{"formula": "KNa3B16P20", "sg": "#115", "xc": "r2SCAN", "magnetic moment [μB/atom]": 0.00}
{"formula": "CdSi2As3I", "sg": "Ama2", "xc": "r²SCAN+rVV10", "magnetic moment [μB/atom]": 0.00}
{"formula": "Ni3Al2Si3", "sg": "#160", "xc": "r2SCAN", "magnetic moment [μB/atom]": 0.00}
{"formula": "Sc4Fe3Co5", "sg": "#187", "xc": "r2SCAN", "magnetic moment [μB/atom]": 1.01}
{"formula": "Li2Si4O9", "sg": "#37", "xc": "r2SCAN", "magnetic moment [μB/atom]": 0.00}
{"formula": "La2Nd4SiTe5", "sg": "#164", "xc": "rev-vdW-DF2", "remark": "4f moments left out", "magnetic moment [μB/atom]": 0.00}
{"formula": "La2MgNiO6", "sg": "R-3", "xc": "r2SCAN", "magnetic moment [μB/atom]": 0.00}
{"formula": "Ti3TaO3N", "sg": "#189", "xc": "r2SCAN", "magnetic moment [μB/atom]": 0.00}
{"formula": "PbWTe3", "sg": "Pnma", "xc": "r²SCAN+rVV10", "magnetic moment [μB/atom]": 0.00}
{"formula": "MgIn2(P2S6)2", "sg": "P2", "xc": "r²SCAN+rVV10", "magnetic moment [μB/atom]": 0.00}
{"formula": "Pa2O4F", "sg": "#166", "xc": "r2SCAN", "magnetic moment [μB/atom]": 0.00}
{"formula": "Ba8Zr3TiSe2S14", "sg": "#65", "xc": "vdW-DF3-opt2", "magnetic moment [μB/atom]": 0.00}
{"formula": "Ba3Pd2O4Br2", "sg": "I4/mmm", "xc": "r²SCAN+rVV10", "magnetic moment [μB/atom]": 0.00}
{"formula": "ThZr2N4", "sg": "#63", "xc": "HSE06", "magnetic moment [μB/atom]": 0.00}
{"formula": "ScGeSe3", "sg": "R-3", "xc": "r²SCAN+rVV10", "magnetic moment [μB/atom]": 0.00}
{"formula": "Sr3CaHfO6", "sg": "#167", "xc": "r2SCAN", "magnetic moment [μB/atom]": 0.00}